First-principles data

Within r²SCAN+U, Pu₂SrRb₃O₉ (No. 8) is found to have a mean atomic volume of 17 A^3/atom. TaPt5Zn4 (P4/mmm) was studied in DFT-r2SCAN, where its bulk modulus equals 206 GPa.